Formula	Symmetry	System	Method	Remark	Result
LaBrI$_2$	-	S-on-Br substitution in a sheet, on 1 of 8 sublattice sites	DFT (r2SCAN)	-	net spin moment of the cell 1 μB; largest spin moment on one atom 0.668 μB
tetragonal LiSr$_2$CuO$_4$	P4/mmm	neutral Cu vacancy, supercell size: 32 atoms	PBEsol+U	doubtful: the moment doesn't fit the electron count, so bands are partly filled on this k-mesh	net spin moment of the cell 2.778 μB; largest spin moment on one atom 0.408 μB
tetragonal Cs$_2$CaCl$_2$I$_2$	I4/mmm	Se-on-I substitution, on 1 of 10 sublattice sites	PBEsol+D3(BJ)	-	net spin moment of the cell 1 μB; largest spin moment on one atom 0.836 μB
trigonal Rb$_3$NaW$_2$O$_8$	P$\bar{3}$m1	H-on-O substitution (2-fold site), on 1 of 16 sublattice sites	DFT (r2SCAN)	-	net spin moment of the cell 1 μB
monoclinic Lu$_2$GeSiO$_7$	Cm	Ga-on-Si substitution, on 1 of 4 sublattice sites	EV93	-	net spin moment of the cell 1.002 μB; largest spin moment on one atom 0.540 μB
BaGa4O7	Pmn21	Pb substituting for Ga (site 2 of 2), 1 in 16	r²SCAN+rVV10	-	net spin moment of the cell 1 μB; largest spin moment on one atom 0.303 μB
rhombohedral copper(III) fluoride	R$\bar{3}$c	S-on-F substitution, on 1 of 24 sublattice sites	DFT (r2SCAN)	doubtful: the moment doesn't fit the electron count, so bands are partly filled on this k-mesh	net spin moment of the cell 0.695 μB; largest spin moment on one atom 1.082 μB
Ta3NbO10	Cm	N substituting for O (site 8 of 8), 10% N	PBEsol+SOC	-	net spin moment of the cell 1 μB; largest spin moment on one atom 0.466 μB; largest orbital moment on one atom, in size 0.003 μB
Rb2Sb2Al2O7	P-3m1	H substituting for O (5-fold site), 1 in 14	Hartree-Fock	-	net spin moment of the cell 1 μB; largest spin moment on one atom 0.615 μB
trigonal NaMgCuF$_6$	P312	neutral H interstitial, supercell size: 27 atoms	PBEsol+U+D3(BJ)	-	net spin moment of the cell 5 μB; largest spin moment on one atom 1.108 μB
trigonal Mg$_3$Cd$_2$HgTe$_6$	P3m1	Li-on-Hg substitution, on 1 of 4 sublattice sites	hybrid DFT (HSE06)	doubtful	net spin moment of the cell 0.000 μB; largest spin moment on one atom 0.000 μB
ε-cobalt monosilicide	-	Ag-on-Si substitution, 6.25% Ag substitution	DFT-PBEsol	doubtful: the moment doesn't fit the electron count, so bands are partly filled on this k-mesh	net spin moment of the cell 1.627 μB; largest spin moment on one atom 0.175 μB
rhombohedral Ba$_4$SiGe	R$\bar{3}$m	neutral Ba vacancy (next to 1 Ge and 3 Si), supercell size: 24 atoms	DFT-PBEsol	doubtful: the moment doesn't fit the electron count, so bands are partly filled on this k-mesh	net spin moment of the cell 0.648 μB; largest spin moment on one atom 0.065 μB
ReIn₆Se₇	#146	near configuration	DFT-PBEsol	-	net spin moment of the cell 4 μB; largest spin moment on one atom 1.504 μB
orthorhombic chromium arsenate	Pnma	Pb-on-Cr substitution, on 1 of 8 sublattice sites	DFT (r2SCAN)	-	net spin moment of the cell 20 μB; largest spin moment on one atom 2.575 μB
CuSiO3	Pmma	Mg substituting for Si, 1 in 8	PBEsol+SOC	not the ground state	net spin moment of the cell 5.99 μB; largest spin moment on one atom 0.598 μB; largest orbital moment on one atom, in size 0.060 μB
cubic Fe$_2$Rh$_6$B	Fm$\bar{3}$m	C-on-B substitution, on 1 of 4 sublattice sites	DFT-PBEsol	doubtful	net spin moment of the cell 33.63 μB
CdZn2S3	P63mc	Al substituting for Zn (site 2 of 2), 1 in 16	hybrid DFT (HSE06)	doubtful	net spin moment of the cell 0.000 μB; largest spin moment on one atom 0.000 μB
orthorhombic GeSiO$_4$	Cmmm	Br-on-O substitution (next to 1 Ge and 2 Si), on 1 of 16 sublattice sites	DFT-PBEsol	doubtful: the moment doesn't fit the electron count, so bands are partly filled on this k-mesh	net spin moment of the cell 0.569 μB; largest spin moment on one atom 0.151 μB
Cs2Sr2AsSb	P4mm	neutral Cs-on-Sr antisite, 24-atom cell	r²SCAN+rVV10	-	net spin moment of the cell 1 μB; largest spin moment on one atom 0.225 μB
tetragonal PTO	-	Ir-on-Pb substitution, on 1 of 8 sublattice sites	DFT-PBEsol	-	net spin moment of the cell 1 μB; largest spin moment on one atom 0.524 μB
tetragonal CdZn$_4$O$_5$	I$\bar{4}$	P-on-O substitution (next to 1 Cd and 3 Zn), on 1 of 15 sublattice sites	DFT-PBEsol	-	net spin moment of the cell 1 μB; largest spin moment on one atom 0.276 μB
germanium selenide	-	Al-on-Ge substitution in a sheet, 11.1% Al substitution	r²SCAN+rVV10	doubtful	net spin moment of the cell 0.500 μB; largest spin moment on one atom 0.033 μB
tetragonal BaLu$_2$O$_4$	I4$_1$/amd	P-on-O substitution, on 1 of 16 sublattice sites	DFT-PBEsol	-	net spin moment of the cell 1 μB
monoclinic sodium orthothioborate	C2/c	neutral B vacancy, supercell size: 28 atoms	vdW-DF-cx	doubtful	net spin moment of the cell 0.500 μB; largest spin moment on one atom 0.205 μB
Mg6TiO8	Fm-3m	Sb substituting for Mg, 1 in 24	DFT (r2SCAN)	doubtful	net spin moment of the cell 1 μB
trigonal In$_8$Se$_7$S	P3m1	neutral In vacancy (site 2 of 8), supercell size: 48 atoms	r²SCAN+D3(BJ)-ATM	doubtful	net spin moment of the cell 0.333 μB; largest spin moment on one atom 0.024 μB
sillimanite (Al$_2$SiO$_5$)	-	Zn-on-Si substitution, on 1 of 4 sublattice sites	MS0	-	net spin moment of the cell 2 μB; largest spin moment on one atom 0.712 μB
stannite Cu$_2$CdSnTe$_4$	-	Fe-on-Cu substitution, on 1 of 8 sublattice sites	r²SCAN+rVV10	-	net spin moment of the cell 3.074 μB; largest spin moment on one atom 3.017 μB
monoclinic Ga$_4$Al$_4$N$_7$P	Cm	neutral N vacancy (site 7 of 7), supercell size: 32 atoms	DFT-PBEsol	doubtful	net spin moment of the cell 0.498 μB; largest spin moment on one atom 0.028 μB
Zn4SSeTe2	R3m	Sb substituting for Zn (next to 3 S and 1 Te), 1 in 16	DFT (LDA)	doubtful: the moment doesn't fit the electron count, so bands are partly filled on this k-mesh	net spin moment of the cell 0.787 μB; largest spin moment on one atom 0.467 μB
alpha-tin monosulfide	-	Ir-on-Sn substitution, on 1 of 16 sublattice sites	DFT (LDA)	doubtful	net spin moment of the cell 0.002 μB; largest spin moment on one atom 0.000 μB